DFT results

Q: What does WC give for CuTaO$_{3}$ (R$\bar{3}$, No. 148) (remark: doubtful: it includes the strain energy of another functional's geometry)?
A: The formation energy is -1.97 eV per atom.

Task: estimate the DFT (LDA) result for GaAlPBi (P3m1) (on the lattice of GaAlPSb).
Answer: calculated energy band gap 0.00 eV